Task: estimate the MACE-MPA-0 (machine-learned potential) result for Mo5Ni6Al (space group Immm).
Answer: V/N 13.0 Å³/atom

Task: estimate the HSE result for HfCoSi (space group R-3m).
Answer: V/N 16.0 Å³/atom